Computed values

compound & system & functional & remark & result \\
\hline
a-HfO$_{2}$ (6.7 OH/nm²) & reaction O-[C3H7Cl2Si]* + HfCl4 → O-HfCl3* + [C3H7Cl2Si]Cl* at a full inhibitor layer of trichloro(propyl)silane (bound by Si(nPr)Cl3 + H* → SiC3H7Cl2* + HCl; 2.5 per nm²), less one molecule per cell,, 1.19 nm² supercell, gas pressure 10 Pa & transition-state theory on HSE06-D3(BJ)//r2SCAN+rVV10 & not checked against measurements; an unconfirmed saddle; one patch of a glass that a learned potential made; with estimated vibrations & log k (base 10, k in s⁻¹) for the surface reaction from the adsorbed state at 250 °C -2.3 \\
pristine (100) surface of TiN & reaction [C8H17S]* + MoO2Cl2 → Cl* + [C8H17S]MoO2Cl* at a full inhibitor layer of 1-octanethiol (bound by OctSH → C8H17S* + ½ H2; 5.6 per nm²), less one molecule per cell,, 1.78 nm² supercell, gas pressure 10 Pa & transition-state theory on r2SCAN+rVV10 & not checked against measurements; from a constrained structure, not a true saddle; in the adsorbed product the ligand only bridges to the surface; other bonds change too; the reference layer relaxed to a lower form; the top may be a constrained point on the way into the layer; the top of the way in, as none of the reaction's own was located; with estimated vibrations & log10 of the net rate per site in s⁻¹ at 250 °C, for this reaction in the absence of competing ones -1.3; log10 of the net rate per site in s⁻¹ at 400 °C, for this reaction in the absence of competing ones -1.1; log10 of the net rate per site in s⁻¹ at 550 °C, for this reaction in the absence of competing ones -1.0 \\